Computed values

We ran rev-vdW-DF2 on the band of the rock of CH2 bonded to C and N (mixed with the rock of CH3 bonded to C; one mode per cell) at the reacting site before the step O-Hf(NEtMe)(OH)2* + H2O → O-Hf(OH)3* + HNEtMe (earlier: Hf(NEtMe)4 binds at O-H and loses NEtMe as HNEtMe, then H2O replaces the grafted group's NEtMe with OH, releasing HNEtMe (twice)) on α-cristobalite SiO2(101) surface with 4.9 single silanol groups per nm² (in-plane cell area of 1.6 nm²) (remark: not checked against measurements) and found that its out-of-plane IR intensity per cell is 2.1 km/mol. We ran DFT-PBEsol on the band of the N-C stretch of CH3 bonded to N (mixed with the N-C stretch of CH2 bonded to C and N; rock of CH3 bonded to N; the higher in wavenumber of 2 such; one mode per cell) at the reacting site after the step Hf(NEtMe)4 → Hf(NEtMe)3* + NEtMe* on clean Si(100)-p(2×2) with buckled dimers (in-plane cell area of 1.2 nm²) (remark: not checked against measurements; the product may have lower forms) and found that its out-of-plane IR intensity per cell is 0.0 km/mol.